Simulation summary

Compound & Space group & Case & Method & Remark & Isotropic HFCC of ²⁹Si [MHz] & Anisotropic HF interaction constant b for ²⁹Si (defined by A∥ = a + 2b) [MHz] \\
\hline
4H-SiC & - & Be$_{\mathrm{Si}}$ defect, 4H polytype, charge 0, spin 1, on the hexagonal site of Si, about Cs symmetry, nucleus: Si with 4 C at 1.87 to 1.90 Å, 1.87 Å from the atom with the most spin, mean of 2 alike, the lower in isotropic coupling's size of 2 such & r2SCAN on HSE06 geometries & the isotropic part lacks core polarization & 9.25 & -0.80 \\
alpha-quartz SiO$_{2}$ & P3$_{2}$21, #154 & S$_{\mathrm{O}}$–H$_{\mathrm{i}}$, charge 0, spin 1/2, about C1 symmetry, nucleus: Si with 3 O at 1.60 to 1.61 Å and 1 S at 2.08 Å, 2.91 Å from the atom with the most spin & DD-PBE0 on HSE06 geometries & this charge is never the stable one; the isotropic part lacks core polarization & -7.34 & -1.72 \\
diamond cubic Si & Fd-3m & Pt on Si's site next to S on Si's site, charge +1, spin 1/2, about C1 symmetry, nucleus: Si with 3 Si at 2.34 to 2.37 Å and 1 Pt at 2.35 Å, 2.35 Å from the atom with the most spin & DD-PBE0 on HSE06 geometries & rough, as it's sensitive to the k-mesh; the isotropic part lacks core polarization & -93.7 & -20.1 \\
beta-Si3N4 & P63/m & Mg on Si's site next to Si on N's site, charge -2, spin 1/2, on the N site with 3 Si at a mean 1.74 Å, about Cs symmetry, nucleus: Si with 4 N at 1.69 to 1.74 Å, 4.14 Å from the atom with the most spin, mean of 2 alike & r2SCAN on HSE06 geometries & the isotropic part lacks core polarization & -25.6 & -1.94 \\